We ran HSE06 hybrid DFT on tetragonal AgCuAl₂S₄ (I4̄2m, No. 121) and found that its calculated E_gap is 2.60 eV.